Computed values

Formula; System; Theory; Remark; ⁶⁹Ga isotropic hyperfine coupling [MHz]; Axial hyperfine coupling constant b of ⁶⁹Ga (with A∥ = a + 2b) [MHz]
α-gallium mononitride; pair made of gallium-site manganese and a nitrogen interstitial (Mn_Ga–N_i), charge -1, spin 2, about Cs symmetry, nucleus: Ga with 4 N at 1.92 to 1.96 Å, 3.07 Å from the atom with the most spin, mean of 2 alike; PBEsol on HSE06 geometries; the isotropic part lacks core polarization; 9.68; 0.81
monoclinic gallium sesquioxide; gallium-site iridium (Ir_Ga), charge +2, spin 1, on the Ga site with 6 O at a mean 2.00 Å, about Cs symmetry, nucleus: Ga with 4 O at 1.82 to 1.90 Å, 3.41 Å from the atom with the most spin, mean of 2 alike; DD-PBE0 on HSE06 geometries; the isotropic part lacks core polarization; -7.67; 0.84